DFT results

MgV2O2F6 [P1]
functional: r2SCAN+U shifted to the HSE06 gap
onset of direct absorption at 1 per μm: 2.99 eV
calculated onset above band gap: 0.15 eV
onset of direct absorption at 10 per μm: 3.83 eV
direct absorption at 589 nm: 0.00 per μm
efficiency of an ideal solar cell 0.5 μm thick by direct absorption: 4.1 %

C22H24N4O10 [P-1]
functional: r2SCAN+rVV10 shifted to the HSE06 gap
onset of direct absorption at 1 per μm: 3.16 eV
calculated onset above band gap: 0.06 eV
onset of direct absorption at 10 per μm: 3.51 eV
direct absorption at 589 nm: 0.00 per μm
efficiency of an ideal solar cell 0.5 μm thick by direct absorption: 3.0 %

FrTa(AsO4)2 [C2/m]
functional: r2SCAN shifted to the HSE06 gap
onset of direct absorption at 1 per μm: 5.13 eV
calculated onset above band gap: 0.23 eV
onset of direct absorption at 10 per μm: 5.80 eV
direct absorption at 589 nm: 0.00 per μm
efficiency of an ideal solar cell 0.5 μm thick by direct absorption: 0.0 %

Tb(SeO3)F [P2_1/m]
functional: r2SCAN shifted to the HSE06 gap
remark: 4f levels left out
onset of direct absorption at 1 per μm: 5.61 eV
calculated onset above band gap: 0.12 eV
onset of direct absorption at 10 per μm: 6.27 eV
direct absorption at 589 nm: 0.00 per μm
efficiency of an ideal solar cell 0.5 μm thick by direct absorption: 0.0 %

Sr3ZrTi2O9 [C2/m]
functional: r2SCAN shifted to the HSE06 gap
onset of direct absorption at 1 per μm: 3.89 eV
calculated onset above band gap: 0.33 eV
onset of direct absorption at 10 per μm: 4.45 eV
direct absorption at 589 nm: 0.00 per μm
efficiency of an ideal solar cell 0.5 μm thick by direct absorption: 0.2 %

Li2LaNpO6 [R-3]
functional: r2SCAN shifted to the HSE06 gap
onset of direct absorption at 1 per μm: 3.21 eV
calculated onset above band gap: 0.02 eV
onset of direct absorption at 10 per μm: 4.20 eV
direct absorption at 589 nm: 0.00 per μm
efficiency of an ideal solar cell 0.5 μm thick by direct absorption: 2.3 %

Cs2CaBr4 [I4/mmm]
functional: r2SCAN+rVV10 shifted to the HSE06 gap
onset of direct absorption at 1 per μm: 5.75 eV
calculated onset above band gap: 0.14 eV
onset of direct absorption at 10 per μm: 6.42 eV
direct absorption at 589 nm: 0.00 per μm
efficiency of an ideal solar cell 0.5 μm thick by direct absorption: 0.0 %

K-phase YSiO2N [C2/c]
functional: r2SCAN shifted to the HSE06 gap
onset of direct absorption at 1 per μm: 6.25 eV
calculated onset above band gap: 0.48 eV
onset of direct absorption at 10 per μm: 6.66 eV
direct absorption at 589 nm: 0.00 per μm
efficiency of an ideal solar cell 0.5 μm thick by direct absorption: 0.0 %

Ba2SrMoO6 [P2_1/c]
functional: r2SCAN shifted to the HSE06 gap
onset of direct absorption at 1 per μm: 3.97 eV
calculated onset above band gap: 0.37 eV
onset of direct absorption at 10 per μm: 4.14 eV
direct absorption at 589 nm: 0.00 per μm
efficiency of an ideal solar cell 0.5 μm thick by direct absorption: 0.1 %

Rb2Ni3F8 [C2/m]
functional: r2SCAN+U shifted to the HSE06 gap
onset of direct absorption at 1 per μm: 6.38 eV
calculated onset above band gap: 0.46 eV
onset of direct absorption at 10 per μm: 7.91 eV
direct absorption at 589 nm: 0.00 per μm
efficiency of an ideal solar cell 0.5 μm thick by direct absorption: 0.0 %

NH4Al(BH4)4 (ammonium aluminium borohydride) [Fddd]
functional: r2SCAN+rVV10 shifted to the HSE06 gap
onset of direct absorption at 1 per μm: 8.30 eV
calculated onset above band gap: 0.29 eV
onset of direct absorption at 10 per μm: 8.50 eV
direct absorption at 589 nm: 0.00 per μm
efficiency of an ideal solar cell 0.5 μm thick by direct absorption: 0.0 %

Na3BiPu2S6 [C2/m]
functional: r2SCAN shifted to the HSE06 gap
onset of direct absorption at 1 per μm: 3.00 eV
calculated onset above band gap: 0.17 eV
onset of direct absorption at 10 per μm: 4.38 eV
direct absorption at 589 nm: 0.00 per μm
efficiency of an ideal solar cell 0.5 μm thick by direct absorption: 5.0 %

NaSrBeF5 [C2/c]
functional: r2SCAN shifted to the HSE06 gap
onset of direct absorption at 1 per μm: 8.69 eV
calculated onset above band gap: 0.12 eV
onset of direct absorption at 10 per μm: 10.17 eV
direct absorption at 589 nm: 0.00 per μm
efficiency of an ideal solar cell 0.5 μm thick by direct absorption: 0.0 %

Ca(OH)Cl·4H2O [P-1]
functional: r2SCAN+rVV10 shifted to the HSE06 gap
onset of direct absorption at 1 per μm: 6.41 eV
calculated onset above band gap: 0.11 eV
onset of direct absorption at 10 per μm: 7.08 eV
direct absorption at 589 nm: 0.00 per μm
efficiency of an ideal solar cell 0.5 μm thick by direct absorption: 0.0 %

RbLuNiO3 [Cmcm]
functional: r2SCAN+U shifted to the HSE06 gap
onset of direct absorption at 1 per μm: 3.55 eV
calculated onset above band gap: 0.09 eV
onset of direct absorption at 10 per μm: 5.02 eV
direct absorption at 589 nm: 0.00 per μm
efficiency of an ideal solar cell 0.5 μm thick by direct absorption: 1.0 %

Rb2LiPbBr5 [Cmc2_1]
functional: r2SCAN shifted to the HSE06 gap + spin-orbit coupling
onset of direct absorption at 1 per μm: 3.40 eV
calculated onset above band gap: 0.11 eV
onset of direct absorption at 10 per μm: 3.90 eV
direct absorption at 589 nm: 0.00 per μm
efficiency of an ideal solar cell 0.5 μm thick by direct absorption: 1.6 %